[r2SCAN+rVV10] Cs2SiCl6 [Fm-3m, cubic]: magnetic moment = 0.00 Bohr magnetons per atom
[HSE06+D3] Cd5SeS4 [R3m]: magnetic moment = 0.00 Bohr magnetons per atom